DFT results

* tetragonal Ca2CrO2Cl2 [I4/mmm, #139]: MS2 (remark: not the ground state) net spin moment 0.57 μB per atom
* WCrO6 [P4/mmm], -3% biaxial strain in the (001) plane, other dimensions held: PBEsol+U net spin moment 0.02 μB per atom
* hexagonal ScMn6Ge6 [P6/mmm, #191], [1-100] axis strained by +3%, remaining dimensions unchanged: DFT (PBE) net spin moment 0.90 μB per atom
* Heusler MnPd2Ge [Fm-3m, #225]: DFT (r2SCAN) net spin moment 1.08 μB per atom; vs experiment: saturation moment per atom 0.8 μB
* tetragonal La2Mn2O3Se2 [I4/mmm, #139]: PBE+U net spin moment 0.00 μB per atom
* trigonal Mo3ReS5Se3 [P3m1, #156], ε_biax = +1.6% in the (0001) plane: DFT (PBE) net spin moment 0.04 μB per atom
* rhombohedral Co4PtNi2Al [R-3m, #166]: WC net spin moment 0.84 μB per atom
* tetragonal NbCrN2 [P4/mmm, #123], +1.5% uniaxial deformation along [100]: DFT (r2SCAN) net spin moment 0.64 μB per atom
* trigonal Tl2Cr4O9 [P-3c1, #165]: PBE+U net spin moment 0.80 μB per atom
* CeOTe [P3m1], +0.8% biaxial strain in the (11-20) plane: DFT (PBE) net spin moment 0.02 μB per atom
* Bi2Ni2Al2O9 [Pbam]: PBE+U net spin moment 0.13 μB per atom
* trigonal Mo2CrN3 [P-3m1, #164], at 1.5 gigapascals: DFT (PBEsol) net spin moment 0.45 μB per atom